DFT results

Calculations on SnGe₅SeTe₅ (space group Cm) with DFT (PBEsol) (remark: doubtful) yield an electron effective mass of 0.18 m_0.
Calculations on ordered LaP₀.₂As₀.₈ (space group Immm) with AM05 yield a DOS near EF (about ±0.2 eV) of 0.107 states/eV per atom.
Calculations on InTa₂Se₂S₂ (space group Cc) (Cc-type order, 71% pairs of dissimilar atoms) with PET-OMat-S (machine-learned potential) yield a ΔHf of -0.9 eV per atom.
With EAM (force field), we obtain for Cu₂Au₃ (space group P3̄m1) (remark: without LO-TO splitting) an ω_max(Γ) of 199 cm⁻¹.
With PET-OMat-S (machine-learned potential), we obtain for MnNb₃ (space group P4/nmm) (remark: not the ground state) an atomic volume of 17 Å3/atom.
Calculations on Ga₂In₂Au₇ (space group C2/m) with r2SCAN meta-GGA (remark: doubtful: it includes the strain energy of another functional's geometry) yield a ΔHf of -0.2 eV per atom.
With r²SCAN+D3(BJ), we obtain for BiSnAu₂ (space group P3m1) a DOS near EF (about ±0.4 eV) of 0.389 states/eV per atom.
With GW (G₀W₀@PBE), we obtain for MgCa (space group Pm-3m) (remark: doubtful) an avg. Fermi velocity vF of 6.390 10⁵ m/s.
Calculations on ReO₃ (space group P6/mmm) (at the lattice parameters of WO₃) with r2SCAN meta-GGA (remark: without LO-TO splitting) yield an ω_max(Γ) of 841 cm⁻¹.
Calculations on MnMgRb₂F₆ (space group P4/mmm) with DSH (remark: not the ground state) yield a magnetic moment of 0.5 Bohr magnetons per atom.
Calculations on ZnCaO₂ (space group P2₁/m) (P = 2 GPa) with CHGNet 0.3.0 (machine-learned potential) yield an atomic volume of 13 Å3/atom.
With vdW-DF-cx, we obtain for ZrNb2Ti3Ge2Si (space group Amm2) (-2.4% biaxial strain in the (010) plane) a DOS near EF (about ±0.2 eV) of 0.376 states/eV per atom.
With vdW-DF-C09, we obtain for Cd₂Sn₃S₅ (space group R3m) (remark: doubtful: it includes the strain energy of another functional's geometry) a ΔHf of -0.6 eV per atom.
Calculations on CsCaSbCl6 (space group P312) (+0.5% biaxial strain in the (0001) plane) with MACE-MPA-0 (machine-learned potential) yield an atomic volume of 40 Å3/atom.
Calculations on Cu₂SiSe₃ (space group Cm) with rSCAN yield a DOS near EF (about ±0.4 eV) of 0.117 states/eV per atom.
With DFT (PBEsol), we obtain for Cu₈Ge (space group I4/mmm) a ΔHf of 0.0 eV per atom.
Calculations on InTlO₂ (space group Ima2) with DFT (PBEsol) yield a ΔHf of -1.2 eV per atom.
With SCAN+rVV10, we obtain for PbSrBa₂S₄ (space group P2/m) an atomic volume of 30 Å3/atom.
With DFT (PBEsol), we obtain for TaMn₅ (space group P6̄2m) a ΔHf of 0.1 eV per atom.
With PET-MAD-S 1.6 (machine-learned potential), we obtain for MoTi₂Cd (space group P4/mmm) (remark: without LO-TO splitting) an ω_max(Γ) of 286 cm⁻¹.
With DFT (PBEsol), we obtain for Pt₃Fe (space group I4/mmm) ((001) biaxial strain, ε = -0.75%) a direction-averaged in-plane stress σip (positive for tension) of -2.341 GPa.
Calculations on alpha-Ta₂C (space group P3̄m1) (+3.38% shear, axes [11̄00] and [0001]) with DFT-LDA yield an avg. Fermi velocity vF of 3.977 10⁵ m/s, an energy difference ΔE with respect to the unstrained lattice of 5.479 meV atom⁻¹ and a shear stress τ of 3.582 GPa.
With r2SCAN meta-GGA, we obtain for ordered Sn₀.₅Si₀.₃₇₅Ge₀.₁₂₅ (space group P3m1) ((0001) biaxial strain, ε = -0.75%) an atomic volume of 27 Å3/atom.
Calculations on C₁₆H₁₂Se₂ (space group P2₁) with r²SCANh yield a calculated bandgap of 3.2 eV.